Computed values

compound; space group; case; method; linear thermal expansivity at 300 K by molecular dynamics using a universal machine-learned force field [×10⁻⁶ K⁻¹]
HoRh2P2; I4/mmm; temperature: 1600; PET-OMat, by classical dynamics at 300 K; 14.6
HfCu2Si2; I4/mmm; temperature: 1600; PET-MAD, by classical dynamics at 300 K; 13.0
Ba2SrUO6; Fm-3m; temperature: 2400; PET-OMat, by classical dynamics at 300 K; 12.4
Pt2Sb3Te; P21; temperature: 1200; PET-MAD, by classical dynamics at 300 K; 7.7
Hf3N4 (trihafnium tetranitride); C2/m; temperature: 1600; PET-MAD, by classical dynamics at 300 K; 7.0
Nb5Ni6Sn6; Cm; temperature: 1200; PET-MAD, by classical dynamics at 300 K; 8.4
NiCu2Al3; P-3m1; temperature: 1000; PET-MAD, by classical dynamics at 300 K; 18.5
ScRh3Ge2; Imma; temperature: 1600; PET-MAD, by classical dynamics at 300 K; 11.5
PtSnGe; F-43m; temperature: 1200; PET-MAD, by classical dynamics at 300 K; 12.6
PdPt3Sc4O14; R-3m; temperature: 1600; PET-MAD, by classical dynamics at 300 K; 10.0
Lu27In7ZrN35; R3; temperature: 1600; PET-MAD, by classical dynamics at 300 K; 9.7